Cs2NiRhS4 (P2/c), -3% uniaxial strain along [010] | r2SCAN | average volume per atom: 21.9 Å³/atom
TiIr (P4/mmm), +3.6% shear strain between [001] and [100] | HSE12s+SOC | density of electronic states g(E) within roughly 0.2 eV on either side of the Fermi level: 0.596 states/eV per atom | average electron speed at the Fermi level: 5.503 10⁵ m/s | energy relative to the unstrained structure: 4.653 meV atom⁻¹ | shear stress component: 2.974 GPa
orthorhombic SbB<sub>3</sub>N<sub>4</sub> (Amm2) | PBEsol | density of electronic states g(E) within roughly 0.2 eV on either side of the Fermi level: 0.120 states/eV per atom
cubic InTi<sub>4</sub>NiSe<sub>8</sub> (F-43m) | PBEsol | elastic tensor component C<sub>44</sub>: 34.26 GPa | maximum local spin moment: 0.408 μ_B | isotropic Poisson ratio (VRH): 0.349 | longitudinal sound velocity v<sub>l</sub> (polycrystalline): 4.716 km/s | polycrystalline transverse sound velocity: 2.274 km/s | Debye temperature from elastic constants: 275.9 K